1. La2Pd2PBiO2 in P4mm, at 10 GPa: OFR2 calculated bandgap 0.00 eV
2. Y3RuAl3Sn2 in #189, fixed Sc3RuAl3Sn2 cell: r²SCAN+rVV10 average DOS within approximately ±0.2 eV of the Fermi level 0.335 states/eV per atom
3. HfMoCo4 in F-43m: SevenNet-l3i5 (machine-learned potential) GH 74.00 GPa, polycrystalline Young's modulus (Hill) 200.6 GPa, elastic stiffness c11 309.4 GPa, elastic stiffness c12 192.3 GPa, elastic stiffness c44 86.59 GPa, ν_VRH 0.355
4. CaGa2Se2Te2 in #5: PBEsol hole eff. mass (directional harmonic avg.) 1.060 m0, GH 9.36 GPa, polycrystalline Young's modulus (Hill) 23.71 GPa, ν_VRH 0.267, longitudinal wave velocity of the polycrystalline aggregate 2.456 km/s
5. cobalt digermanide (CoGe2) in #140: PBEsol V/N 13.5 A^3/atom
6. BaCaPdO4 in #10: r²SCAN+D3(BJ)-ATM me* 1.85 m0
7. Mg4ZnTe5 in R3m: LDA V/N 31.8 A^3/atom
8. WNbC2 in #157: HSE06 formation enthalpy -0.06 eV/atom
9. Zr2AgIn in #65: MS0 average DOS within approximately ±0.2 eV of the Fermi level 0.832 states/eV per atom, average vF 4.615 10⁵ m/s
10. silver thioaluminate (AgAlS2) in #156, biaxial ε∥ = -1%, (10-10) plane: HSE06 softest optical mode frequency at q = 0 (negative if unstable) 36.19 cm⁻¹
11. Cd4S3Te in #8: PBEsol+D3(BJ) formation enthalpy -0.53 eV/atom
12. Ca2LuS3 in #164: HSE06 V/N 21.6 A^3/atom
13. ZrIr2Pd in P4/mmm: LDA average DOS within approximately ±0.2 eV of the Fermi level 0.681 states/eV per atom, average vF 4.746 10⁵ m/s
14. BeAg2SnTe4 in #121, [100], [001] shear strain component = +1.5%: HSE06 (remark: doubtful) calculated bandgap 0.36 eV
15. TiTa4Mo in #12, -1.5% uniaxial strain parallel to [100]: GAM average DOS within approximately ±0.2 eV of the Fermi level 1.242 states/eV per atom
16. Sc6CuAuIn4 in I4/mmm, +3% biaxial strain in the (001) plane: PBEsol (remark: without LO-TO splitting) highest optical phonon frequency at Γ 239 cm⁻¹
17. Sc3Hf2ZrIr6 in #12: HISS average DOS within approximately ±0.4 eV of the Fermi level 0.253 states/eV per atom, mixing energy relative to ScHfIr2 and ScZrIr2 in the Cmmm structure 0.338 meV/atom
18. Li2HgSnSeTe3 in Cm: MACE-MPA-0 (machine-learned potential) softest optical mode frequency at q = 0 (negative if unstable) 29.24 cm⁻¹
19. AuAlSe2 in #122: r²SCAN+D3(BJ)-ATM softest optical mode frequency at q = 0 (negative if unstable) -27.36 cm⁻¹
20. Lu2TiO5 in #15: HSE06 lattice parameter a 11.44 Å, b 5.198 Å, cell parameter along the c axis 7.402 Å, density 7.884 g/cm3, average distance from each atom to its closest neighbor 2.000 Å, interaxial angle β in the conventional cell 113.8 degrees
21. silver tantalate (AgTaO3) in #167: PBEsol formation enthalpy -2.02 eV/atom
22. ZrNbAl6 in #12: r2SCAN ⟨d⟩ from the Zr site to its 12 NNs 2.891 Å
23. Cs2Hg3Ti2S8 in #2: PBEsol (remark: doubtful) hole eff. mass (directional harmonic avg.) 2.087 m0
24. hexagonal diplatinum silicide: r2SCAN (remark: without LO-TO splitting) highest optical phonon frequency at Γ 390 cm⁻¹